- YNi₂Ga₂ [#139]: DFT-r2SCAN hyperbolic window width 0.00 eV, average interband contribution to Im(ε) in the 800–2500 nm range 27
- TiIrAl [#194]: DFT-r2SCAN hyperbolic window width 0.00 eV, average interband contribution to Im(ε) in the 800–2500 nm range 48